First-principles data

PBE gives alpha-Co (biaxially strained by -4.5% in the (0001) plane) a wavenumber of the lowest-lying optical phonon at the Brillouin zone centre (negative if imaginary) of 148.1 cm-1.

RPBE predicts that Ti<sub>4</sub>FeIr<sub>2</sub>Cu in R-3m, rhombohedral has a DOS within ~0.2 eV of E<sub>F</sub> of 0.732 states/eV per atom, a near-E<sub>F</sub> spin polarization of 32.18 % and a maximum local spin moment of 1.202 Bohr magnetons.

RPBE gives Pb2HfRuO6 in No. 99 (remark: doubtful) a near-E<sub>F</sub> spin polarization of -44.17 %.

PBEsol predicts that rhombohedral perovskite CsGeI<sub>3</sub> (biaxially strained by +1% in the (11-20) plane) has an out-of-plane strain ε<sub>⊥</sub> for the (11-20) orientation of -0.626 %.